Ag2V4O11 (P-1); DFT-HSE06; unit cell dimension a: 15.61 Å; b-axis lattice constant: 3.517 Å; c: 9.589 Å
Ta<sub>5</sub>Re<sub>6</sub>Si (Cmmm, no. 65); DFT-r2SCAN; DOS within ~0.4 eV of E<sub>F</sub>: 0.404 states/eV per atom
Pd<sub>4</sub>As(001) (P-42<sub>1</sub>c, no. 114), 11.3 Å film; DFT-HSE06 (remark: doubtful: it includes the strain energy of another functional's geometry); γ<sub>surf</sub>: 1.48 J/m2
Sc<sub>3</sub>HfSn<sub>2</sub>C<sub>2</sub>(11-20) (P3m1, no. 156), 5.0 Å film; optB88-vdW; vacuum work function: 3.13 eV
dicobalt boride (I4/mcm, no. 140), vanadium atom occupying a cobalt lattice site, 1 in 16; DFT-PBEsol; unit cell dimension a: 4.935 Å; c: 4.172 Å; ⟨d<sub>NN</sub>⟩ (dopant site, 15-fold coordination): 2.455 Å; relative change in volume per atom: 1.016 %
CuSn4 (P4/nbm), (100) surface, 12.6 Å film; PBEsol+D3(BJ) (remark: doubtful: the cells may differ in a second way, such as a distortion that only some of them made, so their differences needn't come from the stated change); vacuum work function: 4.13 eV
Ni5Ge (Cmmm); MACE-MPA-0 (machine-learned potential); compression modulus: 191 GPa
Eu<sub>2</sub>PBr(10-10) (R-3m, no. 166), 3.6 Å film; HSEsol; maximum spin magnetic moment on a single atom: 6.987 μ_B
HfSn2S2Se4 (C2/m), sheet, 2 layers; rVV10; computed smallest direct gap: 0.539 eV
L12 Ni<sub>3</sub>Fe (Pm-3m, no. 221), zirconium atom occupying an iron lattice site, 1 in 8; DFT-PBEsol; DOS within ~0.4 eV of E<sub>F</sub>: 0.831 states/eV per atom; spin polarization ratio near the Fermi energy: -49.64 %; total magnetic moment per cell: 33.4 μ_B; maximum spin magnetic moment on a single atom: 2.931 μ_B
Sc<sub>2</sub>MoGa<sub>5</sub> (I4mm, no. 107), yttrium atom occupying a scandium lattice site, 1 in 8; DFT-r2SCAN; unit cell dimension a: 6.211 Å; c: 6.988 Å; ⟨d<sub>NN</sub>⟩ (dopant site, 14-fold coordination): 3.056 Å; relative change in volume per atom: 1.449 %
Mo<sub>2</sub>WPt<sub>6</sub>Ni<sub>3</sub> (Cmmm, no. 65); DFT-HSE06; DOS within ~0.4 eV of E<sub>F</sub>: 0.771 states/eV per atom
YRhZn, (10-10) film, about 12 Å thick (on the ordered crystal's own axes), with Pd for the outermost Rh; DFT-PBEsol (remark: doubtful); DOS within ~0.2 eV of E<sub>F</sub>: 0.510 states/eV per atom
Y<sub>2</sub>Fe<sub>3</sub>Al(10-10) (P6<sub>3</sub>/mmc, no. 194), 13.4 Å film; DFT (LDA); vacuum work function: 2.50 eV
V<sub>2</sub>CSn MAX phase(11-20), 6.2 Å film; DFT-HSE06; DOS within ~0.2 eV of E<sub>F</sub>: 0.461 states/eV per atom
Ni<sub>8</sub>CuAu<sub>2</sub> (C2/m, no. 12); DFT-PBEsol; mean nearest-neighbour (NN) distance of copper for a coordination number of 12: 2.583 Å; mean nearest-neighbour (NN) distance of gold for a coordination number of 12: 2.576 Å